Calculated properties

[HSE] LiSrP (P63/mmc): calculated least direct gap = 2.18 eV